Calculated properties

compound & space group & system & method & result \\
\hline
tetragonal intermetallic MoNi4 & I4/m & (001) plane strained biaxially by +3%, remaining dimensions unchanged & SevenNet-0 (machine-learned potential) & softest optical mode frequency at q = 0 (negative if unstable) 142.0 1/cm \\
rhombohedral ordered Mg0.6Zn0.4S0.6Se0.4 & R3m & under 1 GPa pressure & DFT (r2SCAN) & softest optical mode frequency at q = 0 (negative if unstable) 34.48 1/cm; mean clamped-ion dielectric constant 4.688; isotropically averaged refractive index n(λ → ∞) 2.165; refractive index difference ne − no -0.065 \\
trigonal MgHgZnSe3 (magnesium mercury zinc selenide) & P3m1 & - & BLYP & softest optical mode frequency at q = 0 (negative if unstable) 30.15 1/cm \\
antiperovskite Sr3SnO & Pm-3m & -2.4% biaxial strain in the (001) plane & DFT (PBEsol) & softest optical mode frequency at q = 0 (negative if unstable) 82.15 1/cm \\